First-principles data

Formula; Space group; Case; observed; Method; Remark; γ_surf [J/m^2]
ZrO2 (zirconium oxide); Pca21, #29; (100)-oriented surface; ZrO2 (amorphous): mean surface energy 0.7 J/m² (surface enthalpy, derived from calorimetric data); r2SCAN meta-GGA; perhaps lowered by a distortion; 1.45
Ge2Ir2U(103) surface; P4/nmm, #129; -; -; r2SCAN meta-GGA; -; 1.42